Calculated properties

According to DFT-r2SCAN, RaCN2 (space group R-3m) has an energy above hull of 13 meV/atom, a cohesive energy of 5.51 eV/atom, a density of 4.99 g/cm³ and a formation energy with spin-orbit coupling of -0.844 eV/atom.